First-principles data

Q: What does DFT (LDA) give for Sc-doped AlN in the planar-constrained layered hexagonal phase (33.3% overall cation substitution, dopants only in every other (0001) plane) (no applied stress or strain, modeled with an Al32Sc16N48 cell) (remark: not checked against measurements)?
A: The relative energy (wurtzite phase = 0) is 55.2 meV per formula unit.

Task: estimate the DFT-PBEsol result for In-substituted Al0.75Sc0.25N in the layered hexagonal phase, kept flat, with In at 12.5% cation-site occupancy (stress-free, Al30Sc12In6N48 SQS supercell, one configuration) (remark: not checked against measurements).
Answer: relative energy (wurtzite phase = 0) 122.0 meV per formula unit

Task: estimate the DFT-r2SCAN result for rock salt GaN with Sc on 8.33% of the cation sites (stress-free, one quasi-random Ga44Sc4N48 cell) (remark: the same calculation in r2SCAN+rVV10 missed its lab check).
Answer: relative energy (wurtzite phase = 0) 792.0 meV per formula unit

Q: What does DFT-PBEsol give for zinc blende AlN with Y on 16.7% of the cation sites (stress-free, one quasi-random Al40Y8N48 cell) (remark: not checked against measurements)?
A: The relative energy (wurtzite phase = 0) is 76.6 meV per formula unit.

Task: estimate the DFT-PBEsol result for zb-AlN:Si with Si on 6.25% of cation sites and compensating cation vacancies on 2.08% (stress-free, Al44Si3N48 SQS supercell, one configuration) (remark: not checked against measurements).
Answer: relative energy (wurtzite phase = 0) 48.1 meV per formula unit

Task: estimate the DFT (LDA) result for rock salt AlN with Mg on 16.7% of the cation sites and Hf on 16.7% of the cation sites (stress-free, one quasi-random Al32Mg8Hf8N48 cell) (remark: the same calculation in r2SCAN+rVV10 missed its lab check).
Answer: relative energy (wurtzite phase = 0) 27.7 meV per formula unit

Q: What does HSE06 on r²SCAN+rVV10 geometries give for rocksalt-structured GaN with substitutional Sc at a cation fraction of 33.3% (stress-free, Ga32Sc16N48 SQS supercell, one configuration) (remark: the same calculation in r2SCAN+rVV10 missed its lab check)?
A: The relative energy (wurtzite phase = 0) is 427.0 meV per formula unit.

Task: estimate the DFT-r2SCAN result for rocksalt-structured ZnO with substitutional Mg at a cation fraction of 41.7% (stress-free, Zn28Mg20O48 SQS supercell, one configuration) (remark: the same calculation in r2SCAN+rVV10 missed its lab check).
Answer: relative energy (wurtzite phase = 0) 28.9 meV per formula unit

Task: estimate the HSE06 on r²SCAN+rVV10 geometries result for Zn/Si co-substituted AlN in the layered hexagonal phase, kept flat, with cation-site fractions of 16.7% and 16.7%, respectively (stress-free, Al32Zn8Si8N48 SQS supercell, one configuration) (remark: not checked against measurements).
Answer: relative energy (wurtzite phase = 0) 328.2 meV per formula unit

Task: estimate the DFT (LDA) result for rocksalt-structured Al0.67Sc0.33N with substitutional La at a cation fraction of 16.7% (stress-free, Al24Sc16La8N48 SQS supercell, one configuration) (remark: the same calculation in r2SCAN+rVV10 missed its lab check).
Answer: relative energy (wurtzite phase = 0) 122.8 meV per formula unit

Task: estimate the DFT-r2SCAN result for B3-type AlN with Nd at 8.33% cation-site occupancy (stress-free, Al44Nd4N48 SQS supercell, one configuration) (remark: not checked against measurements).
Answer: relative energy (wurtzite phase = 0) 49.8 meV per formula unit

Q: What does DFT-PBEsol give for Be-doped rocksalt Al0.67Sc0.33N with 18.8% cation substitution and charge-compensating vacancies on 6.25% of the nitrogen sites (stress-free, Al23Sc16Be9N45 SQS supercell, one configuration) (remark: the same calculation in r2SCAN+rVV10 missed its lab check)?
A: The relative energy (wurtzite phase = 0) is 18.1 meV per formula unit.

Q: What does HSE06 on r²SCAN+rVV10 geometries give for Hf-doped layered hexagonal Al0.75Sc0.25N with charge-compensating cation vacancies (Hf on 18.8%, vacancies on 6.25% of cation sites), layers held flat (stress-free, Al24Sc12Hf9N48 SQS supercell, one configuration) (remark: not checked against measurements)?
A: The relative energy (wurtzite phase = 0) is 21.6 meV per formula unit.

Task: estimate the DFT (LDA) result for layered hexagonal (held flat) Zn0.67Mg0.33O with Sr on 8.33% of the cation sites (stress-free, one quasi-random Zn28Mg16Sr4O48 cell) (remark: not checked against measurements).
Answer: relative energy (wurtzite phase = 0) 66.4 meV per formula unit

Q: What does DFT (LDA) give for rocksalt-structured Al0.75Sc0.25N with substitutional La at a cation fraction of 4.17% (stress-free, Al34Sc12La2N48 SQS supercell, one configuration) (remark: the same calculation in r2SCAN+rVV10 missed its lab check)?
A: The relative energy (wurtzite phase = 0) is 175.4 meV per formula unit.

Task: estimate the r²SCAN+rVV10 result for rock salt GaN with Mg on 33.3% of the cation sites and Ta on 16.7% of the cation sites (stress-free, one quasi-random Ga24Mg16Ta8N48 cell) (remark: this method missed its lab check).
Answer: relative energy (wurtzite phase = 0) 204.6 meV per formula unit

Q: What does HSE06 on r²SCAN+rVV10 geometries give for cubic rocksalt (B1) GaN with zinc and silicon substituting 8.33% and 8.33% of the cations, respectively (stress-free, Ga40Zn4Si4N48 SQS supercell, one configuration) (remark: the same calculation in r2SCAN+rVV10 missed its lab check)?
A: The relative energy (wurtzite phase = 0) is 894.7 meV per formula unit.

Q: What does DFT-PBEsol give for La-substituted GaN in the layered hexagonal phase, kept flat, with La at 25% cation-site occupancy (stress-free, Ga36La12N48 SQS supercell, one configuration) (remark: not checked against measurements)?
A: The relative energy (wurtzite phase = 0) is 347.7 meV per formula unit.

Q: What does HSE06 on r²SCAN+rVV10 geometries give for Cd-substituted ZnO in the layered hexagonal phase, kept flat, with Cd at 50% cation-site occupancy (stress-free, Zn24Cd24O48 SQS supercell, one configuration) (remark: not checked against measurements)?
A: The relative energy (wurtzite phase = 0) is 88.7 meV per formula unit.

Q: What does HSE06 on r²SCAN+rVV10 geometries give for the zinc-blende phase of GaN in which magnesium substitution for 6.25% of the cations is compensated by vacancies on 2.08% of the nitrogen sublattice (stress-free, Ga45Mg3N47 SQS supercell, one configuration) (remark: not checked against measurements)?
A: The relative energy (wurtzite phase = 0) is 19.7 meV per formula unit.

Q: What does DFT-PBEsol give for layered hexagonal (held flat) GaN with Sc on 58.3% of the cation sites (stress-free, one quasi-random Sc28Ga20N48 cell) (remark: not checked against measurements)?
A: The relative energy (wurtzite phase = 0) is 20.9 meV per formula unit.

Q: What does HSE06 on r²SCAN+rVV10 geometries give for Ga-substituted AlN in the layered hexagonal phase, kept flat, with Ga at 16.7% cation-site occupancy (stress-free, Al40Ga8N48 SQS supercell, one configuration) (remark: not checked against measurements)?
A: The relative energy (wurtzite phase = 0) is 287.9 meV per formula unit.

Q: What does DFT-PBEsol give for B3-type GaN with Sc at 16.7% cation-site occupancy (stress-free, Ga40Sc8N48 SQS supercell, one configuration) (remark: not checked against measurements)?
A: The relative energy (wurtzite phase = 0) is 30.2 meV per formula unit.

Task: estimate the r²SCAN+rVV10 result for rocksalt-structured Al0.67Sc0.33N with substitutional B at a cation fraction of 12.5% (stress-free, Al26Sc16B6N48 SQS supercell, one configuration) (remark: this method missed its lab check).
Answer: relative energy (wurtzite phase = 0) 133.4 meV per formula unit